Simulation summary

r2SCAN run on trigonal Cd5Mg7O12 (space group #164) finished: E_f = -2.20 eV/atom
r2SCAN run on rhombohedral B9C2N9 (space group #160) finished: net spin moment = 0.00 μB per atom